ωB97X-D3(BJ) run on the gas-phase protolysis IrCl3 + N2H4 → Ir(NH2NH)Cl2 + HCl finished: Ir-N distance (new bond in the first product) = 1.97 Å, Ir-N Mayer bond order (new bond in the first product) = 1.53, Hirshfeld charge on the Ir in the first product = 0.21 e, H-Cl distance (new bond in the second product) = 1.28 Å, H-Cl Mayer bond order (new bond in the second product) = 0.99